Simulation summary

PBEsol on rescaled r²SCAN geometries gives a free-standing 1.09 nm thick (110) film of Ir (space group Fm-3m) (8 atomic layers) (remark: a lower magnetic state may have been missed; functionals differ widely on its moments) a highest atom-resolved magnetic moment of 0.00 μ_B.

r²SCAN gives cleavage on the (111) plane of TiN (space group Fm-3m) (cut between atomic planes 1.22 Å apart, with N outermost on one side and Ti on the other) (remark: r2SCAN probably overstates the clean faces' magnetism) a largest magnetic moment on any atom after rigid separation by 1.4 Å of 0.57 μ_B, a largest magnetic moment on any atom after rigid separation by 1.9 Å of 0.70 μ_B, a largest magnetic moment on any atom after rigid separation by 2.6 Å of 0.61 μ_B, a largest magnetic moment on any atom after rigid separation by 3.6 Å of 0.55 μ_B and a largest site magnetic moment with the two halves moved rigidly far apart of 0.51 μ_B.

PBEsol on rescaled r²SCAN geometries gives an unsupported (110) film with a thickness of 2.29 nm, made of Rh (space group Fm-3m, #225) (17 monolayers) (remark: functionals differ widely on its moments) a highest atom-resolved magnetic moment of 0.00 μ_B.

r²SCAN gives an unsupported (11-20) film with a thickness of 0.73 nm, made of WC (space group P-6m2, #187) (5 monolayers) (remark: magnetic here, unlike the bulk, perhaps spuriously; functionals differ widely on its moments) a highest atom-resolved magnetic moment of 0.13 μ_B, a minimum atomic magnetic moment m_min (negative when opposite to the largest moment) of -0.04 μ_B and a net magnetic moment per 10-atom cell (sum of atomic moments) of 0.14 μ_B.

PBEsol on rescaled r²SCAN geometries predicts that a free-standing wire, 0.44 nm across and running along [2-1-10], of Os (space group P6_3/mmc, #194) (3 atoms in one repeat length) has a highest atom-resolved magnetic moment of 0.54 μ_B, a minimum atomic magnetic moment m_min (negative when opposite to the largest moment) of 0.50 μ_B and a net magnetic moment per 3-atom cell (sum of atomic moments) of 1.54 μ_B.

PBEsol on rescaled r²SCAN geometries predicts that an unsupported (110) film with a thickness of 1.05 nm, made of RuAl (space group Pm-3m, #221) (slab of 5 atomic layers, ordered H adlayer (7.9 atoms/nm²) on the top surface) (remark: functionals differ widely on its moments) has a highest atom-resolved magnetic moment of 0.00 μ_B.

r²SCAN on rescaled PBEsol geometries gives a free-standing wire, 0.46 nm across and running along [110], of Co (space group Fm-3m, #225) (4 atoms in one repeat length) a highest atom-resolved magnetic moment of 2.00 μ_B, a minimum atomic magnetic moment m_min (negative when opposite to the largest moment) of 1.99 μ_B and a net magnetic moment per 4-atom cell (sum of atomic moments) of 7.98 μ_B.

PBEsol on rescaled r²SCAN geometries gives an unsupported (100) film with a thickness of 1.1 nm, made of CoSi (space group P2_13, #198) (20 atomic layers, both surfaces ending in Co/Si, truncated 0.87 Å above the next Co/Si layer, ordered top-side O adsorbate layer, 5.2 × 10¹⁴ atoms/cm²) a highest atom-resolved magnetic moment of 0.53 μ_B, a minimum atomic magnetic moment m_min (negative when opposite to the largest moment) of -0.01 μ_B and a net magnetic moment per 21-atom cell (sum of atomic moments) of 0.86 μ_B.